Calculated properties

Within LC-ωPBE-D3(BJ)/SMD//B3LYP-D4, B–N bond cleavage in B(OH)₂-NHSiH₃ (a cluster model of SiBN) by HF in aqueous solution (extra explicit waters: 3, etchant: 1 M, mechanism: associative) (remark: this method missed its lab check) is found to have a Gibbs energy of the product complex relative to the separated reactants (25 °C) of -4.3 kJ/mol.

Within PBE0-D3(BJ)/SMD//B3LYP-D4, the aqueous cleavage of the Si-N bond of Si(OH)3-NHSiH3 (a cluster model of silicon nitride) by water (helped by NH4⁺) (extra explicit waters: 3, etchant: 1 M, mechanism: associative) (remark: this method missed its lab check) is found to have a Gibbs energy of the product complex relative to the separated reactants (25 °C) of -12.9 kJ/mol.

Within LC-ωPBE-D3(BJ)/SMD//B3LYP-D4, the aqueous cleavage of the Si-O bond of SiF2-O in the ring SiF2O(SiH2O)3 (a cluster model of SiO2) by water (helped by H3PO4) (extra explicit waters: 3, etchant: 1 M, mechanism: associative) (remark: this method missed its lab check) is found to have a Gibbs energy of the product complex relative to the separated reactants (25 °C) of 27.4 kJ/mol.

the cleavage of the Si–Si bond in the Si cluster model SiH₂(OH)-SiH(SiH₃)₂ by aqueous HF₂⁻ (extra explicit waters: 3, etchant: 1 M, mechanism: associative) was studied in r2SCAN-D4/SMD//B3LYP-D4 (remark: this method missed its lab check), where its Gibbs energy of the product complex relative to the separated reactants (25 °C) equals -90.2 kJ/mol.

Within ωB97M-V/SMD//B3LYP-D4, HF-mediated Si–O bond hydrolysis in SiF₃–OSi(OH)₃ (SiO₂ cluster model) in water (extra explicit waters: 3, etchant: 1 M, mechanism: associative) (remark: this method missed its lab check) is found to have a Gibbs energy of the product complex relative to the separated reactants (25 °C) of 29.4 kJ/mol.

Within LC-ωPBE-D3(BJ)/SMD//B3LYP-D4, acetic acid-induced Mo–O scission in MoO₂(OH)-OMoO₂OH (a cluster mimicking MoO₃) in aqueous medium (extra explicit waters: 3, etchant: 1 M, path: new group binds to the metal first) (remark: this method missed its lab check; includes the metal's uptake of water; the metal may hold too few waters; forms with a further bridge, which can be much lower, were left out) is found to have a Gibbs energy of the product complex relative to the separated reactants (25 °C) of 50.9 kJ/mol.

Si–O bond cleavage in SiF₃-OSi(OH)₃ (a cluster model of SiO₂) by H₂SO₄ in aqueous solution (with 3 extra water molecules treated explicitly, 1 mol L⁻¹ preassembled etchant, via an associative pathway) was studied in LC-ωPBE-D3(BJ)/SMD//B3LYP-D4 (remark: this method missed its lab check), where its Gibbs energy of the product complex relative to the separated reactants (25 °C) equals 38.3 kJ/mol.

the cleavage by aqueous HF of the Si–N bond of Si(NH₂)₂-NH in cyclic Si(NH₂)₂NH(SiH₂NH)₃, a cluster model for silicon nitride (extra explicit waters: 3, etchant: 1 M, mechanism: associative) was studied in r2SCAN-D4/SMD//B3LYP-D4 (remark: this method missed its lab check), where its Gibbs energy of the product complex relative to the separated reactants (25 °C) equals -78.0 kJ/mol.

OH⁻-induced Si–Si bond breaking in water at a SiH₂-Si edge position of the H-passivated Si10 cage mimicking Si(100) (extra explicit waters: 3, etchant: 1 M, mechanism: associative) was studied in PBE0-D3(BJ)/SMD//B3LYP-D4 (remark: this method missed its lab check), where its Gibbs energy of the product complex relative to the separated reactants (25 °C) equals -31.1 kJ/mol.

Within LC-ωPBE-D3(BJ)/SMD//B3LYP-D4, the reaction of VO(OH)₂–OVO(OH)₂ (model compound for V₂O₅) with HF and the H₃O⁺ ion that cleaves the V–O linkage in water (reactants plus 3 explicit H2O, preformed etchant complex conc. 1 M, incoming group attaches to the metal first) (remark: this method missed its lab check; includes the metal's uptake of water; the metal may hold too few waters; forms with a further bridge, which can be much lower, were left out) is found to have a Gibbs energy of the product complex relative to the separated reactants (25 °C) of 18.2 kJ/mol.

Within ωB97M-V/SMD//B3LYP-D4, the aqueous cleavage of the In-O bond of [In(OH)3-OSi(OH)3]⁻ (a cluster model of a silicate of In) by H2O2 (keeping its O-O bond) (3 further explicit waters, etchant at 1 mol/L, a path on which the metal first binds the new group) (remark: this method missed its lab check; includes the metal's uptake of water; the metal may hold too few waters; forms with a further bridge, which can be much lower, were left out) is found to have a Gibbs energy of the product complex relative to the separated reactants (25 °C) of 13.8 kJ/mol.

the aqueous cleavage of the Si-O bond of Si(OH)3-OAl(OH)3⁻ (a cluster model of a silicate of Al) by HF (extra explicit waters: 3, etchant: 1 M, mechanism: associative) was studied in r2SCAN-D4/SMD//B3LYP-D4 (remark: this method missed its lab check; includes the metal's uptake of water; the metal may hold too few waters; forms with a further bridge, which can be much lower, were left out), where its Gibbs energy of the product complex relative to the separated reactants (25 °C) equals -5.8 kJ/mol.

Within ωB97M-V/SMD//B3LYP-D4, the aqueous cleavage of the Si-O bond of Si(OH)F2-OSiH3 (a cluster model of SiO2) by NH2O⁻ (3 further explicit waters, etchant at 1 mol/L, associative path) (remark: this method missed its lab check) is found to have a Gibbs energy of the product complex relative to the separated reactants (25 °C) of -39.8 kJ/mol.

Within LC-ωPBE-D3(BJ)/SMD//B3LYP-D4, the aqueous cleavage of the Si-O bond of Si(OSiH3)2F-OSiH3 (a cluster model of SiO2) by water (helped by F⁻) (3 further explicit waters, etchant at 1 mol/L, associative path) (remark: this method missed its lab check) is found to have a Gibbs energy of the product complex relative to the separated reactants (25 °C) of 27.8 kJ/mol.

Within LC-ωPBE-D3(BJ)/SMD//B3LYP-D4, aqueous hydrolysis of the silicon–nitrogen bond by H2O in silicon nitride modeled as the Si(NH₂)₂F-NHSiH₃ cluster (no further explicit waters, etchant at 1 mol/L, associative path) (remark: this method missed its lab check) is found to have a Gibbs energy of the product complex relative to the separated reactants (25 °C) of -20.1 kJ/mol.

Within ωB97M-V/SMD//B3LYP-D4, F⁻-induced Ge-Si bond rupture with NH₄⁺ present in the Ge(SiH₃)(OH)₂-SiH₃ cluster model of SiGe in aqueous media (with 3 extra water molecules treated explicitly, 1 mol L⁻¹ preassembled etchant, via an associative pathway) (remark: this method missed its lab check) is found to have a Gibbs energy of the product complex relative to the separated reactants (25 °C) of -3.4 kJ/mol.